[HSE06] rutile GeO2, Pt-on-Ge substitution, charge +1, spin 1/2, about D2h symmetry, nucleus: O with 1 Pt at 1.91 Å and 2 Ge at 1.92 Å, 1.91 Å from the atom with the most spin, mean of 2 alike (remark: the sign means little, as η is near 1): ¹⁷O NQCC = 5.90 MHz, asymmetry parameter η = 0.94
[r2SCAN on HSE06 geometries] monoclinic HfO2, Al-on-Hf substitution adjacent to a Ta-on-Hf substitution, charge -1, spin 1/2, about C1 symmetry, nucleus: O with 1 Ta at 2.03 Å and 2 Hf at 2.08 to 2.09 Å, 2.03 Å from the atom with the most spin: ¹⁷O NQCC = 2.49 MHz, integrated spin magnetization in the atom's Voronoi volume = 0.046 electrons
[r2SCAN on HSE06 geometries] monoclinic O2Zr [P21/c], Ti-on-Zr substitution, charge -1, spin 1/2, about C1 symmetry, nucleus: O with 3 Zr at 2.13 to 2.23 Å and 1 Ti at 2.18 Å, 2.18 Å from the atom with the most spin (remark: the sign means little, as η is near 1): ¹⁷O NQCC = -0.77 MHz
[HSE06] α-Al2O3 [R-3c], N-on-O substitution adjacent to interstitial Cu, charge -1, spin 1/2, about C1 symmetry, nucleus: O with 4 Al at 1.85 to 2.08 Å, 2.08 Å from the atom with the most spin (remark: this charge is never the stable one; the sign means little, as η is near 1): ¹⁷O NQCC = 2.63 MHz, asymmetry parameter η = 0.99